Computed values

bare α-Al2O3(0001), W atom (in F4W; bonded to 4 F, and to 3 O of the surface) of reacted WF6 (split into F4W (on Al and O) and 2 × F (on Al)), coverage 0.73 per nm² | r²SCAN+rVV10 (remark: other products may be lower) | shortest W–F bond length: 1.83 Å | W-F bond length (max): 2.16 Å | d_min(W_ads–O_surf): 1.86 Å | distance from W to the farthest surface O atom bonded to it: 2.12 Å | height relative to the topmost heavy atom of the surface before adsorption: 1.4 Å